Computed values

Formula; Symmetry; Case; Functional; Remark; Result; lab value
diamond cubic Si; -; Nb interstitial defect, most favourable atomic arrangement for each defect charge; r²SCAN; -; "transition level above valence band (0/-1) 0.64 eV; pressure coefficient of the transition level's height above the valence band (0/-1) -16 meV/GPa; pressure coefficient of the transition level's depth below the conduction band (0/-1) -1 meV/GPa"; Si (Fd-3m): defect level below the conduction band = 0.28 eV (single crystal, for Nb, acceptor, interstitial, DLTS)
amorphous In2O3; -; "O atom (bonded to 3 In; 2.91 Å from the defect) at an O vacancy (charge +2; the missing O was bonded to 4 In; nearest metals In at 2.2 Å, In at 2.4 Å, In at 2.4 Å, In at 2.7 Å and In at 4.0 Å)"; HSE06 on r2SCAN geometries; "such values missed their lab check; a learned potential made the glass"; quadrupole coupling C_Q of ¹⁷O 6.64 MHz; -
anatase TiO2 with 1 Al for Ti and 1 Sb for Ti in 16 formula units; -; lowest arrangement found, stress-free; GGA-PBEsol; "the same calculation in r2SCAN+rVV10 missed its lab check; these methods wrongly put other TiO2 phases below rutile"; energy relative to the rutile phase -24.8 meV per formula unit; -
gas-phase EI fragmentation pathway AlCl(NH₂) + e⁻ → Al(NH₂) + Cl⁺ + 2e⁻; -; -; r2SCAN-D4//ωB97X-D3(BJ); not checked against measurements; thermochemical threshold energy at 0 K 16.65 eV; -
GaN (hexagonal, P63mc) with 6.25% Mg occupancy on the Ga site (2.7×10²¹ cm⁻³); -; periodic neutral impurities, r2SCAN lattice of the undoped host, spin-orbit coupling neglected; LAK on r2SCAN geometries; the same calculation in HSE06 missed its lab check; "optical effective mass along c (undoped host with as many holes in rigid bands) 1.44 m_e; optical effective mass perpendicular to c (undoped host with as many holes in rigid bands) 1.46 m_e"; -
AlMeCl2 adsorbed on α-cristobalite SiO2(101) with 4.9 single silanols per nm²; -; adsorbed as the whole molecule, 0.61 per square nanometre; r2SCAN+rVV10; -; "shortest bond from adsorbate Al to surface O 1.89 Å; shortest hydrogen bond (O-H···Cl, from the surface's H to the acceptor) 2.27 Å; largest change in Al-Cl bond length on adsorption 0.088 Å; largest change in Al-C bond length on adsorption 0.003 Å; largest change in C-H bond length on adsorption 0.003 Å"; -
In-Ga-Zn oxide (amorphous, 1:2:1 metal atomic ratio); -; O atom (bonded to 2 In, 1 Ga and 1 Zn at 2.00 to 2.12 Å), quenched, defect-free, sample ID 2; HSE06 on r2SCAN geometries; "such values missed their lab check; a learned potential made the glass"; quadrupole coupling C_Q of ¹⁷O -2.81 MHz; -
2H-MoTe₂ (monolayer, free-standing), defect: V_Mo; -; -; dielectric-dependent range-separated hybrid r2SCAN; a charge is only barely stable; "highest stable charge 1 e; lowest stable charge -2 e"; -
atomic Cl adsorbed on bare cubic TaN(100), distorted; -; coverage 0.65 per nm²; r2SCAN+rVV10; "the thin slab distorts; the surface is metastable, as it has a lower form"; "deformation energy of the surface 0.31 eV; interaction energy of the deformed adsorbate and surface -4.87 eV; nonlocal dispersion term of the adsorption energy -0.14 eV; zero-point energy change on adsorption 0.03 eV; highest harmonic wavenumber of the adsorbate 307 cm-1"; -
interstitial Ni in amorphous CaMgSi₂O₆; -; charge state q = 0, arithmetic mean over cells; r2SCAN+rVV10 on r2SCAN geometries; "not checked against measurements; a learned potential made the glass"; barrier to migrate 10 Å from its lowest site 2.04 eV; -
adsorbed CH₃CH₂C on Si-terminated TaSi₂(101̄2); -; -; optB88-vdW//rev-vdW-DF2; the same calculation in rev-vdW-DF2 missed its lab check; formation energy (against CH4(g) and H2(g)) 1.79 eV; -
α-Si₃N₄; -; Li-on-Si substitution, Wyckoff 6c, CN = 4 (N), d_avg = 1.74 Å; G₀W₀@r2SCAN + r2SCAN relaxation energies; "a charge may not be stable; the carriers may be the host's own; the host's gap may be too narrow; not converged with the cell's size; not checked against measurements"; transition level above valence band (+3/+2) 0.34 eV; -
Ti; P63/mmc; Cu migration by the vacancy mechanism, on Ti's site, paired with a vacancy of Ti; r²SCAN; -; "magnetic moment of Cu (in the lowest state) 0.01 μB; relaxation volume (in the lowest state) -12.0 Å³; shortest Cu-Ti distance (in the lowest state) 2.80 Å"; -
InGaZnO₄ (amorphous, low density, 5.24 g/cm³); -; "O atom (neighbours Zn at 1.95 Å (which has 4 O), Ga at 1.96 Å (4 O), In at 2.11 Å (5 O), In at 2.26 Å (6 O); 2.46 Å from the defect) at interstitial H (charge -1; as H on metal; nearest metals Ga at 1.6 Å, Ga at 1.8 Å, Ga at 2.6 Å, Zn at 2.7 Å and Zn at 3.4 Å)"; LAK ΔSCF on r2SCAN geometries; "not checked against measurements; a learned potential made the glass; usually not the lowest form at this charge; without the cell's charged background, about 0.2 eV higher per unit of positive charge"; core-level O 1s binding-energy shift (relative to its element's mean in the defect-free film) -0.38 eV; -
bare (110) face of GaP; -; reaction GaCH3(g) → GaCH3* (adsorption of a growth species), 1.25 nm² supercell; rev-vdW-DF2//r2SCAN+rVV10; not checked against measurements; adsorption energy (negative if bound) -1.82 eV; -
corundum (Al₂O₃); -; Ir-on-Al substitution, overall spin moment 1 μB when the defect charge is +1, 0 μB when it is 0; r²SCAN; -; "mass-weighted displacement ΔQ between the charge states (+1/0) 0.87 amu^½ Å; largest displacement of an atom between the charge states (+1/0) 0.07 Å"; -